r2SCAN predicts that Ca2NiIr3 [R-3m] (remark: the magnetic order is undecided) has a magnetization M of 0.10 μB per atom. r2SCAN predicts that PbCu3S4 [P3m1] has a magnetization M of 0.00 μB per atom.